First-principles data

crystal; system; functional; remark; harmonic freq. (intensity-weighted avg.) [cm⁻¹]
α-cristobalite SiO2(101) with 4.9 single silanols per nm²; "band of the O-H stretch of weakly hydrogen-bonded OH bonded to Si (the lower in wavenumber of 2 such; 3 modes per cell) at the reacting site before the step O-SiMe3* + WF6 → O-WF5* + SiMe3F (earlier: SiMe3(NMe2) binds at O-H and loses NMe2 as HNMe2), 1.6 nm² cell"; rev-vdW-DF2; such values missed their lab check in r2SCAN+rVV10; 3536